Calculated properties

r2SCAN+rVV10 gives Ac2CeNa3S6 (C2/m, no. 12) an effective mass of electrons at an angle of 4° to the normal of the (100) plane of 6.1 m_0, an electron effective mass along b of 7.4 m_0 and a me* (4° from [001]) of 8.0 m_0.